DFT results

r2SCAN gives Cs₂KRhCl₆ in Fm3̄m a mean electron effective mass of 0.97 electron masses.
OFR2 gives a gallium dopant on an aluminum site (site 2 of 2) in La₉Al₃N₂ in P3̄m1 (site fraction 1/6) a density of states within about 0.4 eV of the Fermi level of 0.885 states/eV per atom.
r2SCAN predicts that a scandium dopant on a zirconium site in Ba₂ZrTiO₆ in Fm3̄m (site fraction 1/4) has a substitution energy of 2.43 eV.
r2SCAN+rVV10 gives Sb substituting for Se (next to 3 Nb) in NbMoS2Se2 in P3m1 (1 in 8) (remark: doubtful: it includes the strain energy of another functional's geometry) a substitution energy of 1.69 eV.
HSE06 gives an iridium dopant on a cobalt site in Ba₂CoZnN in P4/mmm (site fraction 1/6) a density of states within about 0.4 eV of the Fermi level of 0.492 states/eV per atom.
r2SCAN+SOC predicts that Bi substituting for In in D019 Ti3In in P63/mmc (1 in 6) has a substitution energy of 0.24 eV.
r2SCAN gives the neutral silver vacancy (8-fold site) in FeAg₃F₇ in Cmmm (33-atom cell, chemical potentials of the pure elements) (remark: not the ground state) a formation energy of 1.05 eV.
r2SCAN gives Fe₂PdPtTe₈ in C2/m a net magnetic moment of 0.19 μB per atom.
HSE06 gives a nitrogen dopant on an oxygen site in gadolinium nickelate in R3̄c (x_N = 16.7%) a density of states within about 0.4 eV of the Fermi level of 0.117 states/eV per atom, a spin polarisation near the Fermi level of 99.83 %, a net spin moment of the cell of 15 μB and a largest spin moment on one atom of 6.941 μB.
HSE06 predicts that a MgZn₂F₆(101̄0) slab in P3̄1m (17.7-Å-thick slab) has a calculated smallest direct gap of 6.923 eV.
PBEsol predicts that a neutral iodine-on-bromine antisite in Cs₂PdI₂Br₄ in I4/mmm (36-atom cell, chemical potentials of the pure elements) has a formation energy of 0.33 eV.
MACE-MPA-0 (machine-learned potential) gives a neutral hydrogen interstitial defect in distorted-rutile niobium dioxide in I4₁/a (supercell of 48 atoms, under oxygen-rich conditions) a formation energy of 0.61 eV.
r2SCAN gives the (100) surface of NbMo in P4/nmm (4.5 Å film) a mean distance to the nearest neighbour of 2.573 Å, a distance between the film's outermost nuclei of 2.376 Å and a shortest distance between two atoms of 2.546 Å.
SG4 gives a (100) film of YScGa (about 8 Å thick (on the ordered crystal's own axes), with In for the outermost Ga) a work function of 3.96 eV.
MACE-MPA-0 (machine-learned potential) predicts that the (110) surface of Zr4WZn3 in P4/mmm (7.1 Å film) has a surface energy of 1.75 J/m².
HSE06 predicts that a nickel dopant on a silicon site in thortveitite-type lutetium pyrosilicate (site fraction 1/6) has a substitution energy of 8.93 eV.
optPBE-vdW gives an ErH₃O₃(0001) slab in P6₃/m (7.0-Å-thick slab) (remark: not the ground state) a largest spin moment on one atom of 2.879 μB.
r2SCAN predicts that NiCu₂Zn₃ in P4/mmm has a volume of 12.2 Å³ per atom.
r2SCAN gives Pd7Ge in Fm-3m a lattice constant a of 7.810 Å.
SevenNet-0 (machine-learned potential) predicts that Sc₅NO₅ in C2/m has a formation energy of -3.03 eV per atom.
DD-r2SCANH gives a cadmium dopant on a copper site in Cu₂MnZrS₄ in Fmm2 (site fraction 1/8) a calculated gap between filled and empty levels of 0.829 eV, a net spin moment of the cell of 1 μB and a largest spin moment on one atom of 4.241 μB.
r2SCAN+D3(BJ) predicts that the neutral tellurium vacancy (site 1 of 6) in HfZrTiTe₆ in P3m1 (cell size N_atoms = 36) has a density of states within about 0.4 eV of the Fermi level of 0.425 states/eV per atom.
PBEsol gives a Hf₄GaSnN₂(112̄0) slab in P6̄m2 (6.4-Å-thick slab) a work function of 3.66 eV.
rVV10 predicts that a nanosheet of CdAt₂ in R3̄m (thickness of 3 layers) has a mean electron effective mass of 0.13 electron masses.